A single vacancy adjacent to a lithium interstitial in silicon (charge +1, spin 1, about C3v symmetry, nucleus: Si with 4 Si at 2.35 to 2.39 Å, 6.68 Å from the atom with the most spin, mean of 3 alike) was studied in PBEsol on HSE06 geometries (remark: the isotropic part lacks core polarization), where its isotropic ²⁹Si hyperfine coupling a equals 0.56 MHz and its axial ²⁹Si hyperfine coupling b (A∥ = a + 2b) equals 0.34 MHz.
Within r²SCAN on HSE06 geometries, silicon-site aluminum adjacent to a silicon-on-carbon antisite in 4H-silicon carbide (4H polytype, charge 0, spin 1/2, on the quasi-cubic site of C and the quasi-cubic site of Si, about C3v symmetry, nucleus: Si with 4 C at 1.87 to 1.92 Å, 4.73 Å from the atom with the most spin, mean of 3 alike) (remark: the isotropic part lacks core polarization) is found to have an isotropic ²⁹Si hyperfine coupling a of -11.8 MHz and an axial ²⁹Si hyperfine coupling b (A∥ = a + 2b) of -2.59 MHz.